Calculated properties

- RuIr2Ni3Si3 [Amm2]: SevenNet-l3i5 (machine-learned potential) ΔHf -0.58 eV per atom
- trigonal HfN3TaTi [P3m1]: WC ΔHf -1.87 eV per atom
- tetragonal Co9Ni2Pt [P4/mmm]: PBE ΔHf -0.01 eV per atom
- tetragonal Co4Ge10Ni [I4/mmm]: SevenNet-l3i5 (machine-learned potential) ΔHf -0.19 eV per atom
- trigonal SSeTi [P3m1]: PBE+D3(BJ) ΔHf -1.12 eV per atom
- monoclinic ordered HgS0.5Se0.5 [Cm]: SevenNet-0 (machine-learned potential) ΔHf -0.17 eV per atom
- AsSbSTe2 [R3m]: PBE+D3(BJ) ΔHf -0.15 eV per atom
- monoclinic GePd2Pt2Si3 [Pm]: r2SCAN (remark: doubtful: it includes the strain energy of another functional's geometry) ΔHf -0.57 eV per atom
- orthorhombic FeRu [Cmmm]: PBE ΔHf 0.26 eV per atom
- Ta3CrC2 [P63/mmc]: revTPSS (remark: doubtful: it includes the strain energy of another functional's geometry) ΔHf -0.35 eV per atom
- tetragonal ordered W0.75Mo0.25O3 [P4/mmm]: PBEsol ΔHf -2.13 eV per atom
- rhombohedral Co3Fe4 [R-3m]: PBE ΔHf 0.08 eV per atom
- trigonal Ga2Ge2Te5 [P-3m1]: rev-vdW-DF2 ΔHf -0.13 eV per atom
- trigonal ordered WS0.5Se1.5 [P3m1]: PBE (remark: doubtful: it includes the strain energy of another functional's geometry) ΔHf -0.59 eV per atom
- orthorhombic O2PbSTi [Pmm2]: PBE (remark: doubtful: it includes the strain energy of another functional's geometry) ΔHf -1.78 eV per atom
- Ho9Fe5Si8 [Immm]: PBE ΔHf -0.61 eV per atom
- orthorhombic FeMnNi2 [Imm2]: PET-OMat-S (machine-learned potential) ΔHf -0.01 eV per atom
- TiSnTe4 [Imma]: r2SCAN (remark: doubtful: it includes the strain energy of another functional's geometry) ΔHf -0.43 eV per atom
- fluorite-type Al2Cu: rSCAN ΔHf -0.21 eV per atom [expt.: Al2Cu (θ, I4/mcm): formation enthalpy = -40.2 kJ/mol]
- In2Ga2SbAs3 [R3m]: PBE ΔHf -0.19 eV per atom
- monoclinic Al3As3InSb [Cm]: MACE-MPA-0 (machine-learned potential) ΔHf -0.33 eV per atom
- Co4InPb4 [Fmmm]: PBE ΔHf 0.28 eV per atom
- cubic MoTi [Pm-3m]: r2SCAN (remark: doubtful: it includes the strain energy of another functional's geometry) ΔHf -0.01 eV per atom
- In2Al2SbAs3 [Pm]: optB88-vdW (remark: doubtful: it includes the strain energy of another functional's geometry) ΔHf -0.30 eV per atom
- trigonal S3SeSnTi [P3m1]: rev-vdW-DF2 ΔHf -0.69 eV per atom
- wurtzite Si0.5Ge0.5: r2SCAN ΔHf 0.03 eV per atom
- rhombohedral Ca2FP [R-3m]: PET-MAD-S 1.6 (machine-learned potential) ΔHf -2.23 eV per atom
- rhombohedral AgAl2Cu [R3m]: PET-OMat-S (machine-learned potential) ΔHf -0.04 eV per atom
- trigonal CSi [P3m1]: PBE ΔHf 0.49 eV per atom [expt.: CSi (phase not stated): formation enthalpy = -65.3 kJ/mol (298 K)]
- Ti4FeIr2Co [R-3m]: PBE (remark: doubtful: it includes the strain energy of another functional's geometry) ΔHf -0.65 eV per atom
- tetragonal AgInSn [I4mm]: PBEsol ΔHf 0.01 eV per atom
- trigonal Cu6Se5Te [P3m1]: PBE ΔHf -0.12 eV per atom